Computed values

## CsGeF3 (R3m)
DFT-HSE06 results
mean atomic volume: 23 Å³ per atom

## AgBi6S9 (C2/m)
r²SCAN+rVV10, from the Fermi surface results
direction-averaged plasma frequency: 2.35 eV

## RbNaZn₃O₄ (Cm)
DFT-HSE06 results
calculated band gap: 2.9 eV

## Zr₃AsSe₃ (P3m1)
DFT-r2SCAN results
mean atomic volume: 23 Å³ per atom

## antiperovskite Mn3CuN (Pm-3m)
DFT-r2SCAN results
mass density: 6.60 g/cm³
cohesive energy: 4.00 eV per atom
electronic DOS g(EF): 0.29 per eV per atom

## InSiHS (P2₁/m)
DD-RSH-CAM with spin-orbit coupling results
calculated band gap: 1.7 eV

## NaMnBi (P4/nmm)
DFT-r2SCAN results
electron effective mass in the lightest direction: 1.08 m_0
m*e along the heaviest axis: 1.09 m_0
electron effective mass for density of states calculations: 2.14 m_0
interband spacing to the next-higher band at the electron band edge: 0.00 eV
smallest vertical gap to the next band up among states near the conduction band edge: 0.00 eV
smallest principal effective mass of holes: 0.34 m_0

## KB₄N₄Cl (P3m1)
DFT-r2SCAN results
calculated minimum direct band gap: 5.14 eV

## Er₂Si₂O₇ (C2/m)
DFT-HSE06 results
remark: 4f levels left out
calculated minimum direct band gap: 6.71 eV

## Be₃PdS₄ (P4₂/mmc)
DFT-HSE06 results
mean atomic volume: 15 Å³ per atom

## KAsSe2 (Ama2)
r²SCAN+rVV10 results
net magnetic moment μ: 0.0 μB per atom

## Gd₂SnO₂Br₄ (Imm2)
r²SCAN+rVV10 results
mass density: 6.04 g/cm³
cohesive energy: 5.01 eV per atom